Computed values

- Mg4SnSe5 (Immm): MS1 electron effective mass 0.31 m_0
- trigonal Rh9WCr2 (#164): GGA-PBEsol shear sound speed (polycrystalline) 3.774 km/s, Debye temperature ΘD from the average sound velocity 524.7 K
- Ba4Y3LuO10 (Cm), -1% biaxial strain in the (010) plane: r²SCAN volume per atom 18 Å³/atom
- orthorhombic MoNbSi2 (#44), on the lattice of NbMoAs2: HSE calculated band gap 0.0 eV